Calculated properties

near-interfacial N-on-O defect (H added) in Al₂O₃ (amorphous) on In₂O₃(001) (bixbyite), located in bixbyite-type In₂O₃ at a distance of 0.1 Å from interface 1 by HSE06 (remark: one site in one model; a metastable level; the passivant doesn't stay bonded at the defect; includes a wider rearrangement of the stack; this method missed its lab check) → ε(+4/+3) relative to the valence band maximum of bixbyite In₂O₃ 1.16 eV, ε(+3/+2) relative to the valence band maximum of bixbyite In₂O₃ 1.41 eV, ε(+2/+1) relative to the valence band maximum of bixbyite In₂O₃ 1.35 eV
amorphous SiOCN network in which 11% of the atoms are hydrogen (simulation cell Si₄₀O₄₀N₁₈C₁₀H₁₄), one CO2 molecule, most stable site in a single supercell, center 2.89 Å from the nearest unperturbed host atom, shortest guest–host distance d(O–H) = 2.57 Å by r2SCAN+rVV10 (remark: not checked against measurements; the glass is a bond-switching model; for the intact gas, which may also react with the glass) → energy of solution from the gas phase (negative if energetically favourable) -0.52 eV, ZPE correction to E_sol 0.02 eV
amorphous SiO2 with 4.1 OH per nm², reaction O-H* + PCl3 → O-PCl2* + HCl, 1.45 nm² cell by rev-vdW-DF2//r2SCAN+rVV10 (remark: r2SCAN+rVV10 missed its lab check on barriers; one patch of a glass that a learned potential made; the slab has a lower form) → activation energy Ea referenced to the adsorbed state 1.31 eV, transition-state energy relative to the separated reactants 0.73 eV
clean (2×2) adatom-reconstructed Si(111) surface, with rest atoms, after uptake of 2.6 H atoms/nm², reaction H(g) → H(surface), surface unit cell of 1.53 nm² by rev-vdW-DF2//r2SCAN+rVV10 (remark: r2SCAN+rVV10 missed its lab check on metals; a rebuilt layer, which a real surface needn't reach) → average reaction energy from zero to this coverage -3.31 eV